{"formula": "thorium nitride (Th3N4)", "sg": "R-3m, #166", "xc": "r2SCAN+rVV10", "modulus of rigidity [GPa]": 55, "Young modulus [GPa]": 147}
{"formula": "intermetallic Nb11Pd", "sg": "P4/mmm, #123", "xc": "r2SCAN", "modulus of rigidity [GPa]": 41, "Young modulus [GPa]": 113}
{"formula": "As1 P1 Se3", "sg": "P21/c, #14", "xc": "r2SCAN+D4", "modulus of rigidity [GPa]": 11, "Young modulus [GPa]": 27}
{"formula": "B1 In1 O3", "sg": "P-62c, #190", "xc": "r2SCAN", "modulus of rigidity [GPa]": 54, "Young modulus [GPa]": 142}
{"formula": "intermetallic FePd", "sg": "P2/m, #10", "xc": "r2SCAN", "modulus of rigidity [GPa]": 43, "Young modulus [GPa]": 120}
{"formula": "Chevrel-phase Li2Mo3S4", "xc": "r2SCAN", "modulus of rigidity [GPa]": 44, "Young modulus [GPa]": 110}
{"formula": "Ni5 O7 Si1", "sg": "R3m, #160", "xc": "r2SCAN+U", "modulus of rigidity [GPa]": 103}
{"formula": "Mg2ZnS3", "sg": "Cmc21", "xc": "r2SCAN", "modulus of rigidity [GPa]": 24, "Young modulus [GPa]": 65}